First-principles data

- O vacancy with 2 N in place of 2 O beside it near the interface of amorphous Al2O3 on ZnO(11-20), 0.5 Å deep in a-Al$_2$O$_3$, measured from interface 1: HSE06 hybrid DFT (remark: one site in one model; a lower structure may be missing; not checked against measurements) passivation reaction energy (negative if exothermic) exchanging atoms with N2 molecules and O2 molecules (Fermi level at mid-gap of ZnO) 8.92 eV